First-principles data

Li2BeGe (Imm2) / optB88-vdW / calculated band gap 0.3 eV
ordered Li2Mg0.5Cd0.5CoN2 (Pm) / SOGGA (remark: not the ground state; doubtful: the cell and its end members may not have kept one structure) / energy of mixing from Li2MgCoN2 and Li2CdCoN2 in the R3m structure 67.65 meV/atom
SrGaAlSe4 (P4/nbm), (101) face, t_film = 12.0 Å / BEEF-vdW / ionization potential 6.0 eV
Mg3La3PdIn2 (P-62m), (10-10) surface, 13.2 Å film / PBEsol / surface energy 1.1 J/m²
Mg2RuH6 (Fm-3m), (111) surface, 7.6 Å film / HSE12 / calculated band gap 4.9 eV
Ru2Co4Cu (P3m1), Al-on-Co substitution (Al_Co) (site 6 of 8), x_Al = 4.17% / r²SCAN / density of states within about 0.4 eV of the Fermi level 0.833 states/eV per atom / spin polarisation near the Fermi level -38.82 % / net spin moment of the cell 39.85 μB / largest spin moment on one atom 2.009 μB
Pt5Cu (Cmmm), (010) face, t_film = 17.4 Å / BEEF-vdW / surface energy 1.7 J/m²
Hf2Ti6C5 (Cm), neutral C vacancy (V_C) (site 1 of 4), 26 atoms/cell / PBEsol / density of states within about 0.4 eV of the Fermi level 0.619 states/eV per atom
Nb2AlC MAX phase (P6_3/mmc), Pb-on-Al substitution (Pb_Al), site fraction 1/8 / BEEF-vdW (remark: doubtful: it includes the strain energy of another functional's geometry) / substitution energy 1.5 eV
Ti3PdNi2 (P4/mmm), (110) face, t_film = 7.9 Å / PBEsol / surface energy 2.0 J/m²
cobalt sulfarsenide (Pmn2_1), Cl-on-S substitution (Cl_S), site fraction 1/8 / PBEsol / density of states within about 0.4 eV of the Fermi level 0.324 states/eV per atom
Ru2CoNiAl4 (Cmmm) / PET-OMat-S (machine-learned potential) / energy of mixing from RuCoAl2 and RuNiAl2 in the P4/mmm structure -8.933 meV/atom
Sn2HgBi2 (P-1), (100) face, t_film = 17.6 Å / LDA / work function 4.3 eV
Mg4La5Al (P4/mmm), (110) face, t_film = 8.2 Å / BLYP / work function 2.2 eV
AuCu5Zn2 (Pbam), neutral Zn vacancy (V_Zn), 32-atom cell, μ_i = μ_i(pure element) / BLYP (remark: doubtful: it includes the strain energy of another functional's geometry) / formation energy 0.6 eV
MoPtNi2 (Pnma), neutral Mo on the Ni site (Mo_Ni) (site 2 of 2), 32 atoms/cell / r²SCAN / density of states within about 0.4 eV of the Fermi level 0.755 states/eV per atom